MnCo2Sn3 [Cmmm], -1% biaxial strain in the (100) plane by HSE06 (remark: doubtful: it relaxed to a cell whose proportions differ from the given one's by over 8%) → theoretical band gap 0.00 eV
Cs<sub>2</sub>RbAsF<sub>6</sub> [Fm-3m], +1.6% uniaxial strain along [110] by HSE06 → volume 21.6 Å³ per atom
Ca<sub>3</sub>MgAsSe<sub>2</sub>Cl [Immm] by r2SCAN → volume 24.7 Å³ per atom
niobium disilicide (NbSi<sub>2</sub>) [Cmcm], -1.2% biaxial strain in the (001) plane by PBEsol (remark: without LO-TO splitting) → top optical phonon 449 cm⁻¹
Ba2H2O2ClBr [P3m1] by LDA → mean electronic relative permittivity 2.962, long-wavelength refractive index (mean over directions) 1.721, birefringence (extraordinary less ordinary index) -0.016
Ca<sub>2</sub>AlAsO<sub>6</sub> [Fm-3m], on the lattice of Sr2AlAsO6 by LDA → theoretical band gap 1.19 eV
intermetallic Mg<sub>3</sub>Sc<sub>2</sub>Os [P4/mmm] by MACE-MPA-0 (machine-learned potential) (remark: without LO-TO splitting) → top optical phonon 265 cm⁻¹
corundum V2O3 [R-3c] by optB88-vdW+U → density of states within about 0.2 eV of the Fermi level 0.139 states/eV per atom, spin polarisation near the Fermi level 100 %, largest spin moment on one atom 1.922 μB [experimental value: ordered moment = 1.2 μB (for V)]
intermetallic Hf<sub>6</sub>NbCr<sub>2</sub>In<sub>3</sub> [Cmmm] by HSEsol → volume 19.2 Å³ per atom
cadmium mercury zinc sulfide (CdHgZn<sub>5</sub>S<sub>7</sub>) [R3m] by r2SCAN (remark: without LO-TO splitting) → top optical phonon 345 cm⁻¹
calcium tin selenide (CaSnSe<sub>2</sub>) [R-3m] by PET-OMat-S (machine-learned potential) → shear modulus (Hill average) 27.75 GPa, Young's modulus (Hill average) 69.64 GPa, elastic constant C11 79.75 GPa, elastic constant C12 24.53 GPa, elastic constant C13 35.19 GPa, elastic constant C33 77.33 GPa
P2Se3 [P-3m1], on the lattice of As2Se3 by rVV10 → lowest optical phonon at the zone centre (negative if imaginary) -145.1 cm⁻¹
lead dioxide (PbO<sub>2</sub>) [C2/m], +3% uniaxial strain along [010], other dimensions held by HSE06 (remark: doubtful) → theoretical band gap 0.59 eV [experimental value: unstrained PbO2 (β, P42/mnm): optical gap = 1.7 eV]
zinc-blende Sn<sub>0.5</sub>Ge<sub>0.5</sub>, -2.25% biaxial strain in the (110) plane, other dimensions held by HSE06 (remark: doubtful) → theoretical smallest direct gap 0.288 eV
silver mercury iodide (Ag<sub>2</sub>HgI<sub>4</sub>) [P-42m] by PET-OMAD-S (machine-learned potential) → bulk modulus 13 GPa
In<sub>2</sub>Al<sub>2</sub>N<sub>3</sub>As [Pm], -3% biaxial strain in the (001) plane by PET-MAD-S 1.6 (machine-learned potential) → volume 14.7 Å³ per atom
intermetallic Nb<sub>10</sub>FeCo [I4/mmm] by PET-OMat-S (machine-learned potential) → bulk modulus 180 GPa
Rh8PdPt [P4/m] by r2SCAN → density of states within about 0.2 eV of the Fermi level 1.465 states/eV per atom
ordered Hf<sub>0.5</sub>Zr<sub>0.5</sub>O<sub>2</sub> [P2<sub>1</sub>/c] by r2SCAN → lowest optical phonon at the zone centre (negative if imaginary) 93.42 cm⁻¹, mean lattice thermal conductivity at 300 K 15.32 W/(m K), mean lattice thermal conductivity at 300 K with a single isotope of each element 15.45 W/(m K)
BaSr2Ti3O9 [P4/mmm] by PBEsol (remark: without LO-TO splitting) → top optical phonon 766 cm⁻¹
Fr2CaCl4 [I4/mmm] by PET-MAD-S 1.6 (machine-learned potential) → energy of formation -2.46 eV per atom
Cs<sub>2</sub>Sb<sub>2</sub>SSe<sub>3</sub> [P1] by PET-OMAD-S (machine-learned potential) → bulk modulus 13 GPa
TaV<sub>2</sub>SiC<sub>4</sub> [P3m1], +2% biaxial strain in the (10-10) plane by PBEsol → lowest optical phonon at the zone centre (negative if imaginary) 71.20 cm⁻¹
Sr<sub>2</sub>SeH<sub>2</sub> [I4/mmm], +6.75% shear strain between [110] and [001] by TASK → theoretical smallest direct gap 3.858 eV